Crystal & System & Method & pre-reaction HOMO level of the slab relative to E$_{vac}$ [eV] & Slab ε$_{LUMO}$ referenced to the vacuum level (before reaction) [eV] & Vacuum-aligned highest occupied eigenvalue of the slab in the final state without any gas-phase product [eV] & Lowest unoccupied orbital energy of the slab on the vacuum scale after the step, once any gaseous product has left [eV] \\
\hline
α-cristobalite SiO2(101) with 4.9 single silanols per nm² & reaction O-Hf(OiPr)3* → O-Hf(OH)(OiPr)2* + MeCH=CH2 (alkene elimination; following O-H* + Hf(OiPr)4 → O-Hf(OiPr)3* + iPrOH; the grafted Hf is bonded to one O and one OH of the surface), 1.63 nm² cell & r²SCAN+rVV10 & -6.50 & -1.33 & -6.41 & -1.40 \\